Simulation summary

aluminium nitride (AlN), nitrogen antisite on the aluminum site, charge -3, spin 1/2, about C1 symmetry, nucleus: Al with 5 N at 1.83 to 2.17 Å, 1.97 Å from the atom with the most spin / r2SCAN on HSE06 geometries / ²⁷Al CQ: -7.44 MHz / Voronoi atomic spin population ρ: -0.001 electrons
α-aluminum(III) oxide, carbon replacing aluminum neighboring a native oxygen interstitial, charge +2, spin 1/2, about C1 symmetry, nucleus: Al with 6 O at 1.79 to 2.10 Å, 1.93 Å from the atom with the most spin / HSE06 / ²⁷Al CQ: 3.05 MHz / η_EFG: 0.55 / Voronoi atomic spin population ρ: -0.006 electrons / Ns↑ − Ns↓ in the atom's PAW sphere: -0.002 electrons / atomic p spin population ρp (PAW sphere): -0.003 electrons / d-orbital spin population in the atom's PAW sphere: -0.001 electrons